Calculated properties

Q: What does r²SCAN+U give for monoclinic Co3(P2O7)2 (space group P21/c)?
A: The net magnetic moment μ is 0.00 Bohr magnetons per atom.